Calculated properties

At the r2SCAN on r2SCAN+rVV10 geometries level, a surface Hf atom (bonded to 5 O, and to O of the adsorbate; 1.1 Å below the adsorbate-free surface's top heavy atom; one of 2 alike) beside intact adsorbed RuO4 on clean monoclinic HfO2(001) surface (coverage 0.95 × 10¹⁴ cm⁻²) (remark: the surface is metastable, as it has a lower form; a bond of the surface opens) shows a Bader effective charge of hafnium in the ground state of 2.60 e, an atoms-in-molecules (AIM) charge on Hf with the core vacancy present and its charge counted of 2.75 e and a range of initial-state Hf 4f7/2 core-level shifts among like atoms (max − min) of 0.22 eV.